First-principles data

vdW-DF-C09 gives tetragonal B$_2$CNi$_2$Y (I4/mmm) (remark: doubtful: it includes the strain energy of another functional's geometry) an E$_{form}$ of -0.59 eV/atom.
PET-OMat-S (machine-learned potential) gives Cu2Br3 (R-3c) an E$_{form}$ of -0.38 eV/atom.
DFT (PBEsol) gives HoRu2Ge2 (I4/mmm) an E$_{form}$ of -0.63 eV/atom.
PET-OMat-S (machine-learned potential) predicts that hexagonal AlN$_3$V$_4$ (P6$_3$/mmc) has an E$_{form}$ of -0.95 eV/atom.
DFT-LDA gives K2TaVO6 (P4mm) (remark: doubtful: it includes the strain energy of another functional's geometry) an E$_{form}$ of -2.83 eV/atom.
RPBE predicts that trigonal C$_2$NbSi (P3m1) (remark: doubtful: it includes the strain energy of another functional's geometry) has an E$_{form}$ of 0.03 eV/atom.
vdW-DF-cx predicts that HfWCN (R3m) (remark: doubtful: it includes the strain energy of another functional's geometry) has an E$_{form}$ of -0.93 eV/atom.
DFT (PBE) predicts that K2TaNbO6 (R-3m) (remark: doubtful: it includes the strain energy of another functional's geometry) has an E$_{form}$ of -2.60 eV/atom.
SevenNet-0 (machine-learned potential) gives Sr4As2O (I4/mmm) an E$_{form}$ of -1.63 eV/atom.
LAK gives Zr2Ni2Ge3Si (Pm) (remark: doubtful: it includes the strain energy of another functional's geometry) an E$_{form}$ of -0.34 eV/atom.
DFT (PBEsol) predicts that orthorhombic ordered Si$_{0.75}$Ge$_{0.25}$O$_2$ (Pmmm) has an E$_{form}$ of -2.47 eV/atom.
DFT-LDA gives ScGa2AlN4 (Pm) an E$_{form}$ of -1.31 eV/atom.
AM05 predicts that BiNbSe4 (Cmmm) has an E$_{form}$ of -0.31 eV/atom.
LAK predicts that alpha-BiB3O6 (C2) (remark: doubtful: it includes the strain energy of another functional's geometry) has an E$_{form}$ of -2.33 eV/atom.
PET-MAD-S 1.6 (machine-learned potential) gives hexagonal C$_2$GeTi$_4$Zn (P$\bar{6}$m2) an E$_{form}$ of -0.81 eV/atom.
DFT (PBE) predicts that trigonal O$_6$SScTi (P312) has an E$_{form}$ of -2.10 eV/atom.